When the etch step (*O)SiF(CH3)2 + HCl(g) → *OH + SiClF(CH3)2(g) (HCl breaking the last Si-O back bond) on α-cristobalite SiO2(101) with 4.9 single silanols per nm² (1.63 nm² cell) is calculated with rev-vdW-DF2//r²SCAN+rVV10 (remark: r2SCAN+rVV10 missed its lab check on barriers), the activation barrier relative to the adsorbed reactants is 1.14 eV, the transition state energy E$_{TS}$ referenced to the free reactants is 0.77 eV and the reverse barrier from the adsorbed products is 0.83 eV.